First-principles data

r2SCAN meta-GGA gives CaPt4Zn4 (space group P42/nmc) a formation energy from the elements of -0.63 eV/atom. r²SCAN+U+rVV10 predicts that RbCuInBr₆ (space group P1, no. 1) has a formation energy from the elements of -1.01 eV/atom. r2SCAN meta-GGA predicts that Zr6TaZn5 (space group Immm) has a formation energy from the elements of -0.22 eV/atom. r²SCAN+U gives Ni₃Cr₂Ti(PO₄)₆ (space group R3, no. 146) a formation energy from the elements of -2.20 eV/atom.